First-principles data

tetragonal Mn1 Nb10 Re1 [I4/mmm, tetragonal] by HSE06 => density of electronic states g(E) within roughly 0.4 eV on either side of the Fermi level 0.775 states/eV per atom, Γ-point frequency of the computational cell's topmost phonon branch 258.8 cm-1
tetragonal Al6 Co1 Ru5 [P4/mmm, tetragonal] by LDA => density of electronic states g(E) within roughly 0.4 eV on either side of the Fermi level 0.742 states/eV per atom
monoclinic Pd5 Pt1 Sc4 Zr2 [C2/m, monoclinic] by WC => density of electronic states g(E) within roughly 0.4 eV on either side of the Fermi level 0.610 states/eV per atom
orthorhombic Cd1 Ti2 [Fmmm, orthorhombic] by HSE06 => density of electronic states g(E) within roughly 0.4 eV on either side of the Fermi level 0.425 states/eV per atom